Calculations on the aqueous cleavage of the Ge-Si bond of Ge(SiH3)2(OH)-SiH3 (a cluster model of SiGe) by water (helped by NH3) (3 further explicit waters, etchant at 1 mol/L, associative path) with PBE0-D3(BJ)/SMD//B3LYP-D4 (remark: this method missed its lab check) yield a ΔGRC relative to isolated reactants (T = 25 °C) of 11.6 kJ mol⁻¹, a ΔG for forming the first intermediate, an adduct, from the separate reactants at 25 °C of 47.9 kJ mol⁻¹, a Gibbs energy of the 2nd intermediate with respect to the infinitely separated reactants at 25 °C (bond ruptured, new group attached to the centre) of 114.9 kJ mol⁻¹, a G_rel of the 3rd TS (H transfer, T = 25 °C, zero at separated reactants) of 117.2 kJ mol⁻¹ and a ΔGPC relative to isolated reactants (T = 25 °C) of 17.6 kJ mol⁻¹.

Calculations on the gas-phase protonolysis MoOCl3 + CH3CH(CH3)OH → MoO(CH3CH(CH3)O)Cl2 + HCl with transition-state theory with Eckart tunneling on PW6B95-D3(BJ)//ωB97X-D3(BJ) (remark: the same calculation in ωB97M-V missed its lab check on rates; overstated, as the saddle lies below the reactants) yield a log₁₀ of the second-order rate constant (cm³ molecule⁻¹ s⁻¹) in the infinite-pressure limit at 100 °C of -13.8, a log₁₀ of the second-order rate constant (cm³ molecule⁻¹ s⁻¹) in the infinite-pressure limit at 200 °C of -14.3, a log₁₀ of the second-order rate constant (cm³ molecule⁻¹ s⁻¹) in the infinite-pressure limit at 300 °C of -14.6 and a log₁₀ of the second-order rate constant (cm³ molecule⁻¹ s⁻¹) in the infinite-pressure limit at 400 °C of -14.7.

With PBEsol ΔSCF on r²SCAN+rVV10 geometries, we obtain for a C atom (in a molecule with no bond to the surface; bonded to H and 2 C; one of 2 alike) of intact adsorbed pyrrole on amorphous HfO2 with 6.7 OH groups/nm² (surface coverage 0.84 nm⁻²) (remark: not checked against measurements; one small patch, and a learned potential made the glass) a core-level C 1s binding-energy shift (relative to C bonded to H and 2 C in gaseous pyrrole) of -0.91 eV.

With r2SCAN, we obtain for a complex of an Al substitutional and H in an interstitial position in diamond-cubic germanium (space group Fd-3m) (at the measured lattice, charge 0, Cs symmetry, local vibrational mode: the 2nd highest of 5, a bend or wag of H across its bonds to Ge and Al) (remark: the cell may be too small; less sure, as it changed much with one k-point) a deuterium isotopic shift Δν in the harmonic approximation (D substituted for the defect H) of -155.6 cm-1 and a harmonic isotopic frequency ratio ω_H/ωD (D substituted for the H atom of the defect) of 1.312.

Calculations on the reaction GeH4(g) → GeH3* + H* (dissociative adsorption; GeH3 goes to the In rest atom and H to the In adatom) at an adatom and the nearest rest atom (bare In and bare In) on clean In-adatom InN(0001)-(2×2) surface (surface cell area 1.30 nm²) with r²SCAN+rVV10 (remark: its electronic state is in doubt; the path was followed in a higher electronic state; the surface has already gained unpaired spins) yield a zero-point energy correction to the activation energy from the adsorbed state of -0.10 eV and a change in zero-point energy on adsorption, before reaction of 0.00 eV.

With HSE06 on r²SCAN geometries, we obtain for an In atom (bonded to 6 O; 3.54 Å from the defect) at interstitial H (charge -1; as H on metal; nearest metals Zn at 1.7 Å, Zn at 1.8 Å, Zn at 2.8 Å, Zn at 3.1 Å and In at 3.5 Å) in amorphous In-Zn-O with In:Zn = 1:1 (remark: such values missed their lab check, which had only other elements; a learned potential made the glass; usually not the lowest form at this charge) a ¹¹⁵In quadrupolar coupling constant C_Q of -133 MHz.

With DD-r²SCAN, we obtain for Ga on Si's site next to S on O's site in α-quartz SiO2 (space group P3221) (in its lowest form at each charge) (remark: not checked against measurements) a trap level Et − Ev (−1/0) of 4.60 eV, a shift per unit pressure of the (0/-1) defect level measured from the valence band edge, ET − EV of 51 meV/GPa and a ∂(E_CBM − ε(0/-1))/∂P of 78 meV/GPa.

With HSE06, we obtain for a complex of a C substitutional on B and a N-site vacancy in h-boron nitride (space group P6_3/mmc) (experimental lattice parameters, charge state +1, S = 1/2, approximately C_2v symmetry) a combined contribution of all boron atoms to the net spin magnetisation of 0.35 electrons, a combined contribution of all carbon atoms to the net spin magnetisation of 0.58 electrons and a combined contribution of all nitrogen atoms to the net spin magnetisation of 0.07 electrons.

With LAK with a full core hole on r²SCAN geometries, we obtain for an O atom (neighbours In at 2.01 Å (which has 4 O), In at 2.14 Å (5 O), In at 2.24 Å (6 O); 2.52 Å from the defect) at an O vacancy (charge 0; the missing O was bonded to 2 In and 1 Ga; nearest metals In at 1.6 Å, Ga at 1.7 Å, In at 2.2 Å, In at 3.1 Å and Zn at 3.5 Å) in amorphous In-Ga-Zn oxide (In:Ga:Zn = 3:1:1) (remark: such values missed their lab check; a learned potential made the glass) an O K-edge XANES onset shift (same atom, with defect minus without) of -0.29 eV and an O K-edge absorption centroid shift relative to the same atom without the defect of -0.16 eV.

Calculations on the step CH2NH2* → CH2* + NH2* on the (001) surface of η2-CuAl (b < c < a) with Al/Cu termination with harmonic transition-state theory on rev-vdW-DF2 (remark: this method missed its lab check on barriers) yield a 200 °C forward rate constant, log10(k/s⁻¹) of -1.1, a 300 °C forward rate constant, log10(k/s⁻¹) of 1.8, a 400 °C forward rate constant, log10(k/s⁻¹) of 3.8 and a log10(k_rev/s⁻¹) at 300 °C, per site at unit coverages of -2.9.

Calculations on an F atom (in F3Ti; bonded to Ti; one of 3 alike) of the adsorbed product of the step O-H* + TiF4 → O-TiF3* + HF on hydroxylated anatase TiO2(001) surface (4.7 terminal OH/nm²) (surface coverage 0.78 nm⁻²) with HSE06 ΔSCF on r²SCAN+rVV10 geometries (remark: not checked against measurements; the real surface's full reconstruction is left out; the product may have lower forms) yield a F 1s binding energy shift relative to F bonded to Ti in gas-phase TiF4 of -2.79 eV.

Calculations on the gas-phase dissociative electron attachment e⁻ + Nb(iPr)F4 → NbF4 + iPr⁻ with PBE0-D3(BJ)//ωB97X-D3(BJ) (remark: not checked against measurements) yield a 0 K thermochemical limit for the reaction of 2.43 eV.

Calculations on Nb solute substituting for Pt at the 60° dislocation with Burgers vector 1/2⟨110⟩ in Pt (platinum) (space group Fm-3m) (b = 1/2⟨110⟩, line direction ⟨110⟩, slip plane (111), defect spacing of 8.3 Å along the line) with PBEsol yield a distance between Nb and its closest neighboring atom in the bulk of 2.74 angstrom and a Löwdin charge of Nb in the bulk of 0.22 e.

With PBEsol ΔSCF on r²SCAN+rVV10 geometries, we obtain for a C atom (bonded to 2 H and O, and to Ti of the surface) of intact adsorbed HCHO on clean TiN(100) slab (surface coverage 0.86 nm⁻²) (remark: not checked against measurements) a vacuum-referenced C 1s BE shift (adsorbate-free substrate's work function added) from the gas-phase HCHO value for C with bonds to 2 H and O of -7.28 eV.

With PBEsol at r²SCAN's lattice, we obtain for a complex of a N substitutional on O and a Si substitutional on Al in θ-aluminum(III) oxide (defect charge 0, O site with coordination number 4, local symmetry Cs) a N-Si bond distance at the defect site of 1.679 angstrom.

Calculations on an O atom (bonded to 1 In and 2 Ga; to 1 In and 3 Ga without the defect; 2.86 Å from the defect) at an O vacancy holding one H (charge +1; as H on metal; the missing O was bonded to 1 In, 1 Ga and 1 Zn; nearest metals Ga at 1.9 Å, In at 2.2 Å, Zn at 2.2 Å, Ga at 3.4 Å and Ga at 3.6 Å) in amorphous In-Ga-Zn-O (In:Ga:Zn = 1:4:1) with LAK on r²SCAN geometries (remark: such values missed their lab check; a learned potential made the glass) yield an electric quadrupole coupling constant C_Q of the O-17 nucleus of 3.15 MHz.